| formula | space group | case | method | remark | result |
|---|---|---|---|---|---|
| monoclinic Sc₂AlGaSiO₈ | #8 | - | GGA-PBEsol | - | calculated energy gap 3.6 eV |
| tetragonal MoRu intermetallic | #123 | at the lattice parameters of MoCu | GGA-PBEsol | without LO-TO splitting | highest phonon wavenumber at q = 0 (without LO–TO splitting) 251 cm^-1 |
| rhombohedral Sn₂GeSi₇ | #160 | +3% biaxial strain parallel to (0001) | rev-vdW-DF2 | - | electronic DOS in a window of about ±0.2 eV centered on the Fermi energy 0.035 states/eV per atom; E_strain 19.77 meV/atom; average in-plane stress (tensile positive) 4.238 GPa |
| tetragonal Co₃Cu intermetallic | #139 | -0.8% biaxial strain parallel to (110) | GGA-PBEsol | - | electronic DOS in a window of about ±0.2 eV centered on the Fermi energy 1.252 states/eV per atom; mean carrier speed at the Fermi energy 2.477 10⁵ m/s; near-E_F spin polarization -74.04 %; largest local spin magnetic moment μ_spin 1.714 μB; E_strain 1.894 meV/atom; average in-plane stress (tensile positive) -3.163 GPa |
| WTe2 | - | sheet | GGA-PBE | - | average nearest-neighbor distance ⟨d_NN⟩ 2.748 Å; vertical height h between the lowest and highest atoms 3.638 Å; lattice parameter a 3.567 Å; average Te-site bond length (3 nearest neighbors) 2.748 Å |
| tetragonal HfCoGa₅ intermetallic | #123 | +1% biaxial strain parallel to (001) | GGA-PBE | - | ε_⊥ (normal to the (001) plane) -0.709 % |
| NbW3Se8 | Pm | - | r2SCAN+D3(BJ) | - | enthalpy of formation -0.6 eV atom⁻¹ |
| tetragonal ZrGeO₄ | #119 | +4.5% biaxial strain parallel to (110) | PBEsol+D3(BJ)-ATM | - | E_strain 32.94 meV/atom; average in-plane stress (tensile positive) 9.380 GPa |
| Pt2Sn | P63/mmc | at 20 GPa | rSCAN | - | electronic DOS in a window of about ±0.2 eV centered on the Fermi energy 0.362 states/eV per atom |
| Cu2CdSnO4 | P-3m1 | +1.5% biaxial strain in the (0001) plane | LDA | - | near-E_F spin polarization -25.42 %; largest local spin magnetic moment μ_spin 0.146 μB |
| rhombohedral Cu₂ScAl₃O₈ (copper scandium aluminum oxide) | #166 | - | MACE-MPA-0 (machine-learned potential) | - | lowest optical phonon frequency at Γ (imaginary shown as negative) 138.5 cm^-1 |
| orthorhombic GaAl₂N₃ (gallium aluminum nitride) | #21 | P = 5 GPa | LAK | - | hole effective mass m_h* harmonically averaged over directions 0.682 mₑ |
| monoclinic Ti₂SiGe | #12 | +2% biaxial strain in (001), no Poisson relaxation | PET-MAD-S 1.6 (machine-learned potential) | - | E_strain 11.23 meV/atom; average in-plane stress (tensile positive) 5.651 GPa |
| orthorhombic MoVSi₂ (molybdenum vanadium silicide) | #65 | - | LDA (VWN) | - | density of states at the Fermi level 0.767 states/eV per atom; mean carrier speed at the Fermi energy 4.733 10⁵ m/s |
| orthorhombic CdHgZnTe₃ (cadmium mercury zinc telluride) | #44 | -1.5% biaxial strain parallel to (001) | CHGNet 0.3.0 (machine-learned potential) | - | mean atomic volume 34 A^3/atom |
| hexagonal WC₂ (tungsten carbide) | #181 | - | GGA-PBE | - | mean atomic volume 9 A^3/atom |
| tetragonal perovskite BaTiO₃ | - | +0.5% biaxial strain parallel to (100) | rigid-ion Morse (force field) | doubtful | E_strain 0.411 meV/atom; average in-plane stress (tensile positive) 1.024 GPa |
| trigonal Nb₂CN | #156 | - | GGA-PBE | - | mean atomic volume 14 A^3/atom |
| monoclinic GaY₂BN₄ | #6 | - | GGA-PBE | doubtful | hole effective mass m_h* harmonically averaged over directions 0.831 mₑ |
| hcp Cu | P63/mmc | - | GGA-PBE | - | average nearest-neighbor distance ⟨d_NN⟩ 2.570 Å; lattice parameter a 2.571 Å; c-axis length 4.195 Å; average Cu-site bond length (12 nearest neighbors) 2.570 Å |
| WMoN2 | P-3m1 | -1% uniaxial strain along [0001] | GGA-PBEsol | - | electronic DOS in a window of about ±0.2 eV centered on the Fermi energy 0.427 states/eV per atom; mean carrier speed at the Fermi energy 7.470 10⁵ m/s; E_strain 2.234 meV/atom; stress along the uniaxial loading direction (positive for tension) -6.669 GPa |
| monoclinic Pd₄GeSi₃ | #6 | -1% biaxial strain parallel to (010) | GGA-PBE | - | mean atomic volume 15 A^3/atom |
| tetragonal GeS₂ | #137 | - | GW (G0W0@PBE) | - | calculated minimum direct band gap 2.403 eV |
| monoclinic Ta₄WTi₂C₇ (tantalum tungsten titanium carbide) | #8 | - | PBEsol+SOC | doubtful: the average over energy may be far from the value at the Fermi level itself, and can even change the other way | electronic DOS in a window of about ±0.4 eV centered on the Fermi energy 0.321 states/eV per atom |